First-principles data

When orthorhombic BiSbSe3 in Pmn2_1 is calculated with r2SCAN+D3(BJ) (remark: without LO-TO splitting), the top zone-centre optical mode is 215 cm-1. We ran r2SCAN on Ir2PtNiAl2 in P4mm (on the lattice of Co2PtNiAl2) (remark: without LO-TO splitting) and found that its top zone-centre optical mode is 453 cm-1.